formula; space group; functional; result
Y-Pd-Au-Al compound Y₂PdAuAl₄; Amm2; r2SCAN-L; electronic density of states near the Fermi level (within about 0.2 eV) 0.260 states/eV per atom
Sc₄BiSe₃ (scandium bismuth selenide); Pmmm; BEEF-vdW; electronic density of states near the Fermi level (within about 0.4 eV) 0.637 states/eV per atom